First-principles data

* ScZnIn in P31m, #157: DFT (PBEsol) DOS within ~0.4 eV of E_F 0.637 states/eV per atom
* HfPt6Ga in P4/mmm: DFT (r2SCAN) DOS within ~0.4 eV of E_F 0.462 states/eV per atom
* AuTeH in P-1, #2, neutral Au vacancy (2-fold site), 36-atom supercell: DFT (LDA) DOS within ~0.4 eV of E_F 0.182 states/eV per atom
* Sc4TiN5 in I4/mmm, #139, neutral Ti vacancy, 50-atom supercell: SCAN+rVV10 DOS within ~0.4 eV of E_F 0.083 states/eV per atom
* Sc3SiS2 in Immm, #71, neutral interstitial H, 30-atom supercell: LAK DOS within ~0.4 eV of E_F 0.308 states/eV per atom
* AuAg2 in Fddd, #70, Ag-site Zn (next to 8 Ag and 4 Au), 1 out of 16: DFT (PBEsol) DOS within ~0.4 eV of E_F 0.281 states/eV per atom
* HfZr3SeTe7 in Pm, #6, neutral Te vacancy (site 4 of 7), 24-atom supercell: HSE06+D3(BJ) DOS within ~0.4 eV of E_F 0.302 states/eV per atom
* CsCl-type ScPd: DFT (PBEsol) DOS within ~0.4 eV of E_F 0.709 states/eV per atom